compound  space group  system  method  remark  result
Al2Pt4Ru  No. 107  -  HSE06  -  density of electronic states g(E) within roughly 0.4 eV on either side of the Fermi level 0.509 states/eV per atom
In2Sn2BiSb  P-4m2  -  PBEsol  doubtful  density of electronic states g(E) within roughly 0.4 eV on either side of the Fermi level 0.325 states/eV per atom
Rh8W  No. 139  -  r²SCAN  -  density of electronic states g(E) within roughly 0.4 eV on either side of the Fermi level 0.957 states/eV per atom
B2 AlNi  No. 221  -  vdW-DF  -  density of electronic states g(E) within roughly 0.4 eV on either side of the Fermi level 0.439 states/eV per atom
Hf5AgSn3  P63/mcm  neutral Hf-on-Sn antisite, 36-atom cell  r²SCAN  -  density of electronic states g(E) within roughly 0.4 eV on either side of the Fermi level 0.659 states/eV per atom
Nb3W3PtAl  R3  -  r²SCAN  -  density of electronic states g(E) within roughly 0.4 eV on either side of the Fermi level 0.986 states/eV per atom; excess enthalpy over a mechanical mixture of Pm-3 W6PtAl and Pm-3 Nb6PtAl 34.24 meV per atom
TaCr3Al2C2  P3m1  -  TM  -  density of electronic states g(E) within roughly 0.4 eV on either side of the Fermi level 0.730 states/eV per atom
Pd6Ge2S  P-62m  Mn substituting for Pd (4-fold site), 16.7% Mn  r²SCAN  -  density of electronic states g(E) within roughly 0.4 eV on either side of the Fermi level 0.347 states/eV per atom; spin polarization P close to the Fermi level 2.77 %; total spin moment ms of the cell 2.415 Bohr magnetons; largest local magnetic moment (spin contribution) 2.934 Bohr magnetons
GaRh2LaGe  No. 107  v_La^{×} center, 25-atom simulation cell  PBEsol  -  density of electronic states g(E) within roughly 0.4 eV on either side of the Fermi level 0.485 states/eV per atom
A15 Mo3Si  Pm-3n  W substituting for Mo, 1 in 24  HSE06  -  density of electronic states g(E) within roughly 0.4 eV on either side of the Fermi level 0.388 states/eV per atom
TaWN2  P3m1  -  HSE06  -  density of electronic states g(E) within roughly 0.4 eV on either side of the Fermi level 0.448 states/eV per atom
C16 CuAl2  -  Li_Al center, 6.25% Li substitution  SCAN+rVV10  -  density of electronic states g(E) within roughly 0.4 eV on either side of the Fermi level 0.333 states/eV per atom
CoMo6Ti  No. 12  -  r2SCAN+rVV10  -  density of electronic states g(E) within roughly 0.4 eV on either side of the Fermi level 0.730 states/eV per atom; spin polarization P close to the Fermi level 8.99 %; largest local magnetic moment (spin contribution) 1.891 Bohr magnetons
ZnRu2YLa  No. 8  -  vdW-DF-C09  -  density of electronic states g(E) within roughly 0.4 eV on either side of the Fermi level 0.822 states/eV per atom
PtMo2Nb  No. 131  -  HSE06  -  density of electronic states g(E) within roughly 0.4 eV on either side of the Fermi level 0.878 states/eV per atom
Rh3Pt  I4/mmm  -  r2SCAN+D3(BJ)  -  density of electronic states g(E) within roughly 0.4 eV on either side of the Fermi level 1.427 states/eV per atom
Y2RhPd  P4/mmm  -  HSE03  -  density of electronic states g(E) within roughly 0.4 eV on either side of the Fermi level 0.500 states/eV per atom
AlIrRuMo5  No. 25  Ru_Ir^{×} center, 32-atom simulation cell  HSE06  -  density of electronic states g(E) within roughly 0.4 eV on either side of the Fermi level 0.440 states/eV per atom
Zr4AsSe3S2  No. 12  -  LDA  -  density of electronic states g(E) within roughly 0.4 eV on either side of the Fermi level 0.403 states/eV per atom
CrPt4Cu3  C2/m  -  r²SCAN  -  density of electronic states g(E) within roughly 0.4 eV on either side of the Fermi level 0.617 states/eV per atom; largest local magnetic moment (spin contribution) 3.025 Bohr magnetons
Cu2CaSr2  No. 127  Cd_Ca center, 1/6 substitution  r2SCAN+SOC  -  density of electronic states g(E) within roughly 0.4 eV on either side of the Fermi level 0.619 states/eV per atom
Cr3As  No. 223  -  rev-vdW-DF2  -  density of electronic states g(E) within roughly 0.4 eV on either side of the Fermi level 0.904 states/eV per atom
Al2ZnAu2La  No. 12  Ni_Au center, 1/8 substitution  r²SCAN  -  density of electronic states g(E) within roughly 0.4 eV on either side of the Fermi level 0.468 states/eV per atom
ZrTiNb2Ni4Si8  I4mm  -  PBEsol  -  density of electronic states g(E) within roughly 0.4 eV on either side of the Fermi level 0.620 states/eV per atom; excess enthalpy over a mechanical mixture of P4mm TiNbNi2Si4 and P4mm ZrNbNi2Si4 12.17 meV per atom
Si7C5Ge2  Imm2  Sn substituting for Ge, 1 in 4  GFN1-xTB (tight binding)  -  density of electronic states g(E) within roughly 0.4 eV on either side of the Fermi level 0.112 states/eV per atom
RuCoCu2Al4  P4mm  Zn substituting for Al (next to 6 Al, 4 Co and 4 Cu), 1 in 16  PBEsol  -  density of electronic states g(E) within roughly 0.4 eV on either side of the Fermi level 0.347 states/eV per atom; spin polarization P close to the Fermi level 0.31 %; total spin moment ms of the cell 0.221 Bohr magnetons; largest local magnetic moment (spin contribution) 0.078 Bohr magnetons
AlCu2Ag3  No. 156  -  r²SCAN  -  density of electronic states g(E) within roughly 0.4 eV on either side of the Fermi level 0.272 states/eV per atom
Pt7Sc3Si4  No. 2  v_Pt^{×} center (next to 5 Pt, 4 Sc and 3 Si), 28-atom simulation cell  HSE06  -  density of electronic states g(E) within roughly 0.4 eV on either side of the Fermi level 0.322 states/eV per atom
GeSiC  No. 1  Sb_Ge center (site 3 of 4), 1/8 substitution  HSE06  -  density of electronic states g(E) within roughly 0.4 eV on either side of the Fermi level 0.080 states/eV per atom
Ag3ZrSc4  No. 123  v_Zr^{×} center, 32-atom simulation cell  r²SCAN  -  density of electronic states g(E) within roughly 0.4 eV on either side of the Fermi level 1.072 states/eV per atom
AlHf2N MAX phase  No. 194  -  PBEsol  -  density of electronic states g(E) within roughly 0.4 eV on either side of the Fermi level 0.337 states/eV per atom
Ga2Pd3Ba  No. 191  Al_Ga center, 1/12 substitution  vdW-DF2  -  density of electronic states g(E) within roughly 0.4 eV on either side of the Fermi level 0.341 states/eV per atom